Computed values

[r2SCAN+SOC] PdTl2F6 (Fm-3m, No. 225), (110) surface, 12.1-Å-thick slab (remark: doubtful: it includes the strain energy of another functional's geometry): surface energy γ = 0.14 J m⁻²
[r2SCAN+D3(BJ)-ATM] Y5HfN6 (C2/m, No. 12), (010) surface, 5.1-Å-thick slab: surface energy γ = 2.65 J m⁻²
[optB88-vdW] VW2Si6 (I4/mmm, No. 139), (110) surface, 6.7-Å-thick slab (remark: doubtful: it includes the strain energy of another functional's geometry): surface energy γ = 2.31 J m⁻²
[PBEsol+SOC] HfPo (Fm-3m, No. 225), (001) surface, 5.9-Å-thick slab (remark: doubtful: it includes the strain energy of another functional's geometry): surface energy γ = -0.40 J m⁻²
[HSE] MgLaCuP2 (P3m1), (11-20) surface, 6.2 Å film: surface energy γ = 1.01 J m⁻²
[PET-OMat-S (machine-learned potential)] Rb2NiH4 (I4/mmm), (100) surface, 14.6 Å film: surface energy γ = 0.21 J m⁻²
[HSE] InGaAlP3 (Cc), (010) surface, 5.9 Å film: surface energy γ = 0.92 J m⁻²
[r²SCAN] Nb3Ir4Zn (P4/mmm, No. 123), (110) surface, 6.1-Å-thick slab: surface energy γ = 2.64 J m⁻²
[r²SCAN] SrZn2GeSi (I4mm), (100) surface, 6.5 Å film: surface energy γ = 0.94 J m⁻²
[r2SCAN+rVV10] LaCo2Ga5 (Immm, No. 71), (100) surface, 7.9-Å-thick slab: surface energy γ = 1.59 J m⁻²
[HSE] TiRhCuSn (F-43m), (110) surface, 6.6 Å film (remark: doubtful: it includes the strain energy of another functional's geometry): surface energy γ = 1.60 J m⁻²
[r²SCAN] MgZr3Pt2PdIn2 (Amm2, No. 38), (010) surface, 13.1-Å-thick slab: surface energy γ = 1.75 J m⁻²